crystal	space group	functional	result
monoclinic K4Mo2O6S2·3H2O	#15	r2SCAN	K 3p orbital occupancy per atom 6.0; centroid of the occupied K 3p PDOS (E_VBM = 0) -11.57 eV; Mo 4d orbital occupancy per atom 3.8; centroid of the occupied Mo 4d PDOS (E_VBM = 0) -3.67 eV; O 2p orbital occupancy per atom 4.9; centroid of the occupied O 2p PDOS (E_VBM = 0) -2.64 eV
α-AlF3	R-3c	r²SCAN shifted to the HSE06 gap	optical absorption edge at 1 μm⁻¹ (direct transitions only) 10.99 eV; calculated blueshift of the absorption onset from the bandgap 0.48 eV; optical absorption edge at 10 μm⁻¹ (direct transitions only) 11.36 eV; direct optical absorption coefficient α at λ = 589 nm 0.00 per μm; ideal PCE at 0.5 μm absorber thickness (direct transitions only) 0.0 %
RbLiNd2Se4	Cmcm	r²SCAN+rVV10	minimum Li–Se interatomic distance 2.50 Å; minimum Nd–Se interatomic distance 2.93 Å; minimum Rb–Se interatomic distance 3.39 Å
rhombohedral SrAu4Ga2Sn	#166	r2SCAN	reflectance at a wavelength of 450 nm 79 %; reflectance at a wavelength of 550 nm 73 %; reflectance at a wavelength of 633 nm 73 %; reflectance at a wavelength of 650 nm 73 %
orthorhombic BaPd3In2	#63	r2SCAN	average Ba Bader charge 1.33 e; average Pd Bader charge -0.70 e; average In Bader charge 0.39 e
tetragonal Ba2Ag3Ga5	#115	r2SCAN	unscreened Drude plasma energy 4.65 eV; minimum unscreened plasma energy over polarizations 2.64 eV; position of the lowest plasmon resonance 10.45 eV; localised surface plasmon Q factor (−ε1/ε2) for 633 nm light 0.46; absorptance averaged over the solar spectrum in the opaque limit 36 %; T_vis of a 10 nm film 27 %
ZrVIr	Amm2	r2SCAN	CIELAB lightness L* 81; CIELAB a* (+ red, − green) 0.00; CIELAB b* 3; CIELAB chroma C* 3
monoclinic Dy2Rh3Si5	#15	r2SCAN	plasma energy ħω_p 2.22 eV; RMS Fermi velocity 2.77 ×10⁵ m/s; figure of merit ρ0λ 32.8 ×10⁻¹⁶ Ω m²; minimum plasma energy ħω_p 2.11 eV; plasma frequency along the direction where it is highest 2.37 eV; resistivity–mean free path product along the best axis 27.5 ×10⁻¹⁶ Ω m²